Simulation summary

Formula  System  Method  Remark  Common logarithm of the fraction of sites occupied by the intact molecule at equilibrium at 250 °C, disregarding reactions
amorphous SiO2 with 4.1 OH/nm²  tricarbonyl(trimethylenemethane)ruthenium adsorbed on a full inhibitor layer of 1,2,4-triazole (bound by triazole + OH* → C2H2N3* + H2O; 3.4 per nm²), 1.45 nm² periodic slab, gas held at 10 Pa  transition-state theory on r²SCAN+rVV10  not checked against measurements; one patch of a glass that a learned potential made; the slab has a lower form; with estimated vibrations  -8.7
bare Ru(0001)  trihydrido(trimethylamine)aluminium adsorbed on a full inhibitor layer of aniline (bound by aniline → C6H6N* + ½ H2; 1.9 per nm²), less one molecule per cell,, 1.57 nm² cell, gas at 10 Pa  transition-state theory on r²SCAN+rVV10  not checked against measurements; with estimated vibrations  0.0